Calculated properties

PBEsol (partly with r2SCAN force constants) + T-matrix and Boltzmann transport run on 4H-SiC in P6_3mc, Pt_Si, 4H polytype, hexagonal silicon site, q = -1, 3 unpaired spins, without phonon-carrier scattering, orientation-averaged (remark: the same calculation in r2SCAN missed its lab check on dopants that give free carriers; the defect's scattering is probably a little low; leaves out scattering by the defect's spin or reorientation; from a small supercell, whose images affect the defect strongly) finished: lattice thermal conductivity at 300 K (1e17 defects/cm³) = 421 W/(m K), lattice thermal conductivity at 300 K (1e18 defects/cm³) = 396 W/(m K), lattice thermal conductivity at 300 K (1e19 defects/cm³) = 296 W/(m K), lattice thermal conductivity at 300 K (1e20 defects/cm³) = 128 W/(m K)